Computed values

We ran PET-OMat-S (machine-learned potential) on AlGaP2 (space group P-4m2) and found that its ω_max(Γ) of the simulation cell is 424.0 1/cm and its AlP–GaP mixing energy (F-43m endmembers as reference) is 1.218 meV atom⁻¹. When zircon-type ScAsO4 (space group I41/amd) is calculated with SevenNet-l3i5+D3(BJ) (machine-learned potential), the ω_max(Γ) of the simulation cell is 880.0 1/cm. When berndtite (SnS₂) (space group P-3m1) is calculated with r2SCAN+D3(BJ), the ω_max(Γ) of the simulation cell is 345.1 1/cm. We ran PET-OMat-S (machine-learned potential) on Y₂Sc₃AlIn₂N₈ (space group Pmm2) and found that its ω_max(Γ) of the simulation cell is 644.6 1/cm. When Sr₂TiSnO₆ (space group Fm-3m) is calculated with GGA-PBE, the ω_max(Γ) of the simulation cell is 792.0 1/cm. When SnSiO₄ (space group Pmmm) is calculated with SevenNet-0 (machine-learned potential), the ω_max(Γ) of the simulation cell is 887.6 1/cm. When Pd₆TeSe₅ (space group R32) is calculated with PET-OMat-S (machine-learned potential), the ω_max(Γ) of the simulation cell is 167.3 1/cm and the PdSe–PdTe mixing energy (P63/mmc endmembers as reference) is 6.461 meV atom⁻¹. We ran GGA-PBEsol on SnO2 (space group P6222) and found that its ω_max(Γ) of the simulation cell is 879.8 1/cm. We ran PET-OMAD-S (machine-learned potential) on Cs2SnBrCl2I3 (space group Cm) and found that its ω_max(Γ) of the simulation cell is 265.4 1/cm and its Cs₂SnCl₃I₃–Cs₂SnBr₃I₃ mixing energy (Fmm2 endmembers as reference) is -0.030 meV atom⁻¹. When K₄Na₄O₂I₃Cl (space group Amm2) is calculated with MACE-MPA-0 (machine-learned potential), the ω_max(Γ) of the simulation cell is 410.0 1/cm. We ran PET-OMat-S (machine-learned potential) on AlGaN₂ (space group Pmn2₁) and found that its ω_max(Γ) of the simulation cell is 702.9 1/cm. We ran MACE-MPA-0 (machine-learned potential) on BaSrZrSnO₆ (space group Pmmm) and found that its ω_max(Γ) of the simulation cell is 717.5 1/cm. When CrVO4-type InPO₄ is calculated with GGA-PBEsol, the ω_max(Γ) of the simulation cell is 1127 1/cm. We ran GGA-PBEsol on Si5Ge3 (space group P-43m) and found that its ω_max(Γ) of the simulation cell is 466.1 1/cm and its mixing energy relative to Ge and Si in the Fd-3m structure is 19.34 meV atom⁻¹. We ran SevenNet-0 (machine-learned potential) on alpha-quartz GeO₂ (space group P3₂21) and found that its ω_max(Γ) of the simulation cell is 876.1 1/cm. When AlGa₃O₆ (space group R3) is calculated with MACE-MPA-0 (machine-learned potential), the ω_max(Γ) of the simulation cell is 661.5 1/cm and the Al₂O₃–Ga₂O₃ mixing energy (R-3 endmembers as reference) is 7.968 meV atom⁻¹. When YScAl₂N₄ (space group Cmmm) is calculated with MACE-MPA-0 (machine-learned potential), the ω_max(Γ) of the simulation cell is 716.1 1/cm. When a sheet of MgSn₂GeO₄ is calculated with r²SCAN, the ω_max(Γ) of the simulation cell is 612.2 1/cm. We ran GGA-PBEsol on Tl2Ga2TeSe3 (space group Fmm2) and found that its ω_max(Γ) of the simulation cell is 258.7 1/cm and its TlGaTe₂–TlGaSe₂ mixing energy (I4/mcm endmembers as reference) is 9.895 meV atom⁻¹. We ran GFN1-xTB (tight binding) on Sn14GeC (space group F-43m) and found that its ω_max(Γ) of the simulation cell is 464.6 1/cm and its Sn₇Ge–Sn₇C mixing energy (P-43m endmembers as reference) is 1.809 meV atom⁻¹. We ran PET-OMAD-S (machine-learned potential) on Cs₄SnGeI₁₁Cl (space group Cm) and found that its ω_max(Γ) of the simulation cell is 256.8 1/cm and its Cs₄SnGeCl₁₂–Cs₄SnGeI₁₂ mixing energy (R-3m endmembers as reference) is 6.578 meV atom⁻¹. When BaPbF₂ClI (space group Pm) is calculated with GGA-PBEsol, the ω_max(Γ) of the simulation cell is 277.3 1/cm. We ran DFT-LDA on Sb₄Se₃S₃ (space group P2/m) and found that its ω_max(Γ) of the simulation cell is 261.0 1/cm. When Sn₂GeN₄ (space group P2₁/m) is calculated with MACE-MPA-0+D3(BJ) (machine-learned potential), the ω_max(Γ) of the simulation cell is 776.5 1/cm.